Calculated properties

crystal; symmetry; case; method; maximum persistent local magnetic moment along one axis in the paramagnetic state (DMFT) [Bohr magnetons]
Ni5O8; R-3m; double counting: following, kelvin: 600; r2SCAN+DMFT at 600 K, paramagnetic; 1.84